First-principles data

formula, case, theory, remark, result
Sc-doped tetragonal (P42/nmc) HfO2 with Sc on 12.5% of cation sites and compensating vacancies on 3.12% of O sites, "clamped to the polar phase's (111) plane at -2% biaxial strain, in its own lowest orientation, one quasi-random Hf28Sc4O62 cell", DFT (r2SCAN), "not checked against measurements; the tetragonal cell is distorted, and is tetragonal only on average", short lattice constant of the pseudocubic cell 5.063 Å; length of the middle pseudocubic axis 5.068 Å; pseudocubic long-axis length 5.147 Å
aqueous-phase scission of the titanium–oxygen bond in Ti(OH)3-OTi(OH)3 (a molecular model for TiO2) by HBr, "3 further explicit waters, etchant at 1 mol/L, its parts already together, a path on which the metal first binds the new group", r2SCAN-D4/SMD//B3LYP-D4, "this method missed its lab check; includes the metal's uptake of water; the metal may hold too few waters; forms with a further bridge, which can be much lower, were left out", "ΔG_RC relative to isolated reactants (T = 25 °C) -22.4 kJ/mol; ΔG at 25 °C from the separated reactants to the first transition state (Ti–Br bond formation with hydrogen transfer) 28.6 kJ/mol; G_rel of the intermediate after coordination of a new non-water ligand to the metal and before bond cleavage (25 °C, reference: separated reactants) 16.6 kJ/mol; ΔG‡(TS2) with respect to the separated reactants for Ti–O bond scission at 25 °C 35.5 kJ/mol; free energy of the product complex with respect to the isolated reactants at 25 °C 28.5 kJ/mol"
"slab model of the orthorhombic Pca21 HfO2 (111) surface (free-standing, 5 cation layers)", "polar axis c, 1×2 cell, with 3 × (OH⁻ added on the positive face and H⁺ added on the negative face) per 90 Å² cell", r2SCAN+rVV10, not checked against measurements, "average bond length of 3-fold coordinated O at the positive polar surface 2.18 Å; ⟨q_Bader⟩ of O_3c at the positive polar surface -1.33 e; average bond length of 4-fold coordinated O at the positive polar surface 2.17 Å; ⟨q_Bader⟩ of O_4c at the positive polar surface -1.33 e; d_avg(OH–cation) for 2-fold coordination at the positive polar surface 2.19 Å; avg. Bader partial charge of OH (bound to 2 cations, positive polar surface) -0.69 e"
"SiOCH model surface of methylated a-SiO2 (2.8 Si-CH3/nm², 1.4 OH/nm²)", "tetrakis(dimethylamido)hafnium adsorbed on a full inhibitor layer of butylphosphonic acid (bound by BuPO3H2 + OH* → PC4H10O3* + H2O; 0.7 per nm²), 1.45 nm² cell", transition-state theory on ωB97M-V//r2SCAN+rVV10, not checked against measurements; one patch of a glass that a learned potential made; the slab may have a lower form; with estimated vibrations, Arrhenius parameter E_a of molecular desorption at 250 °C 0.77 eV; common logarithm of k_des in s⁻¹ for the molecularly adsorbed species leaving intact at 150 °C 9.9; common logarithm of k_des in s⁻¹ for the molecularly adsorbed species leaving intact at 250 °C 11.7; common logarithm of k_des in s⁻¹ for the molecularly adsorbed species leaving intact at 350 °C 12.9